Within SCAN, FrK2NbO4 (space group I-42m, No. 121) is found to have a harmonic average of the effective mass of holes over crystal directions of 2.998 m_e.
Within GGA-PBEsol, Sc2AlGaN4 (space group Pm) (at 20 GPa) is found to have a harmonic average of the effective mass of holes over crystal directions of 0.432 m_e.
Within r²SCAN, Cs2SnBrI3 (space group I4mm) is found to have a harmonic average of the effective mass of holes over crystal directions of 0.140 m_e.
Within r2SCAN+rVV10, Sc2Se2S (space group R3m) is found to have a harmonic average of the effective mass of holes over crystal directions of 0.851 m_e, an isotropic shear modulus μ (Hill approximation) of 22.30 GPa, a Young's modulus (Voigt–Reuss–Hill average) of 56.01 GPa, a C11 of 113.1 GPa and a C12 of 29.52 GPa.